Simulation summary

| Crystal | Symmetry | Theory | Remark | E_mix (ref. Ga2Se3 and Ga2Te3, both Cc) [meV per atom] |
|---|---|---|---|---|
| Ga2TeSe2 | P1 | WC | doubtful: it includes the strain energy of another functional's geometry | 11.00 |